With BEEF-vdW, we obtain for Nb₃CrAl₂C₂ in P3m1 a formation enthalpy of -0.43 eV atom⁻¹. With r²SCAN+rVV10, we obtain for Ba6ZnAu in I4/mmm a formation enthalpy of -0.23 eV atom⁻¹. Calculations on BaCaHf₂O₆ in Fm-3m with LDA yield a formation enthalpy of -3.73 eV atom⁻¹. With LDA, we obtain for Rh₂MnIn in P4/mmm (remark: doubtful: it includes the strain energy of another functional's geometry) a formation enthalpy of -0.16 eV atom⁻¹.